With DFT (PBE), we obtain for Mg2TiSiO6 [R3] (+3% uniaxial strain along [0001]) a wavenumber of the lowest-lying optical phonon at the Brillouin zone centre (negative if imaginary) of 210.3 cm⁻¹. With hybrid DFT (HSE06), we obtain for monoclinic PtPdSe4 [P21/c, No. 14] (+3% uniaxial strain along [010]) a calculated electronic band gap of 0.9 eV.